Calculations on the reaction Sn* + 4 F* + 3 SiI4(g) → Sn vacancy + SnFI3(g) + 3 SiFI3(g) at a top Sn atom (originally bonded to 6 F) on SnF4(001) facet (1.65 nm² surface cell) with HSE06-D3(BJ)//r²SCAN+rVV10 (remark: r2SCAN+rVV10 missed its lab check on which materials etch) yield a ΔE_overall per atom removed of 0.54 eV.
Calculations on the etch reaction 1/2 Cu2O(s) + CF3COOH(g) → Cu(CF3COO)(g) + 0.5 H2O(g) of bulk Cu2O (space group Pn-3m) with RPBE//r²SCAN+rVV10 (remark: only r2SCAN+rVV10 has a lab check's verdict) yield a ΔE_overall per atom removed of 1.61 eV.
Calculations on the reaction Cr* + 3 F* + Sn(acac)2(g) → Cr vacancy + CrF2(acac)(g) + SnF(acac)(g) at a top Cr atom (originally bonded to 5 F) on CrF3(01-12) (5-fold-coordinated site) (1.27 nm² surface cell) with rev-vdW-DF2//r²SCAN+rVV10 (remark: r2SCAN+rVV10 missed its lab check on which materials etch; includes a rearrangement of the surface; its electronic state is in doubt) yield a ΔE_overall per atom removed of 4.08 eV.
Calculations on the reaction Al* + 3 F* + 2 CO(g) → Al vacancy + AlF3(CO)2(g) at a top Al atom (originally bonded to 5 F) on AlF3 (amorphous) (1.39 nm² surface cell) with RPBE//r²SCAN+rVV10 (remark: not checked against measurements; one site of one small amorphous model) yield a ΔE_overall per atom removed of 1.72 eV.